Simulation summary

r2SCAN+rVV10 gives lanthanum and molybdenum co-doped Hf0.5Zr0.5O2, antipolar orthorhombic phase (Pbca), at 12.5% and 6.25% of cation sites, respectively (stress-free, one quasi-random Hf13Zr13La4Mo2O64 cell) a volume per cation site of 34.74 Å³.